DFT results

* AlCuNb (I4mm, no. 107), point defect V_Nb×, 27-atom simulation cell: optB88-vdW density of states within about 0.4 eV of the Fermi level 0.453 states/eV per atom
* InAuMg2 (P4/mmm, no. 123), point defect Pb_In, sublattice concentration 1/8: r2SCAN+SOC density of states within about 0.4 eV of the Fermi level 0.329 states/eV per atom
* A15 IrMo3, point defect Li_Ir, sublattice concentration 1/8: SOGGA density of states within about 0.4 eV of the Fermi level 0.976 states/eV per atom
* MgZr3Ru2 (P4/mmm): optB86b-vdW density of states within about 0.4 eV of the Fermi level 0.598 states/eV per atom